Computed values

* SC16 copper(I) chloride: r2SCAN crystallographic density D_x 4.76 g/cm^3, cohesive energy 3.13 eV atom⁻¹ [lab value: CuCl (F-43m): cohesive energy = 143 kcal/mol; CuCl (nantokite, F-43m): density = 4.14 g/cm³ (measured specific gravity)]
* HfSi2C3 [R3m, No. 160]: PBE mean atomic volume 11.7 Å³ per atom
* Mo2ZnN [P63/mmc]: r2SCAN B_0 232 GPa
* ScPaF8 [P422, No. 89]: r2SCAN+rVV10 crystallographic density D_x 6.02 g/cm^3, energy relative to competing phases -22 meV/atom, cohesive energy 5.94 eV atom⁻¹
* Tl2PbBr4 [I-42d, No. 122]: HSE06 calculated direct band gap 3.29 eV
* antimony sulfoiodide [P212121, No. 19]: r2SCAN ΔH_f -0.31 eV atom⁻¹ [lab value: SbSI (phase not stated): formation enthalpy = -25.4 kcal/mol (vapour pressure measurement)]
* K2Na8O5 [I4/m]: r2SCAN crystallographic density D_x 2.46 g/cm^3, energy relative to competing phases 38 meV/atom, cohesive energy 2.92 eV atom⁻¹
* LaPd3O [P4/nmm, No. 129]: r2SCAN (remark: the magnetic order is undecided) maximum local magnetic moment 0.18 μB, magnetic polarization J 0.04 T, magnitude of the spin polarisation of the Fermi-level density of states 38 %, E(lowest non-FM order) − E(FM) 0.0 meV per magnetic atom
* Li5TaO5 [C2/m, No. 12]: HSE06 calculated direct band gap 5.52 eV
* RbPt4P [P-1, No. 2]: r2SCAN ΔH_f -0.31 eV atom⁻¹
* Fe2ScO6 [P-31m]: PBE calculated bandgap energy 0.16 eV
* Ta2N3 [Pnma, No. 62]: PBE mean atomic volume 12.6 Å³ per atom
* Y2MnFeO6 [P21/c, No. 14]: r2SCAN maximum local magnetic moment 3.81 μB, magnetic polarization J 0.00 T, E(lowest non-FM order) − E(FM) -105 meV per magnetic atom
* ReFe3B2 [P6/mmm, No. 191]: PBE ΔH_f -0.05 eV atom⁻¹
* In2Bi [P63/mmc, No. 194]: r2SCAN mean atomic volume 29.0 Å³ per atom
* CaMg2N2 [P-3m1]: r2SCAN+rVV10 ΔH_f -1.03 eV atom⁻¹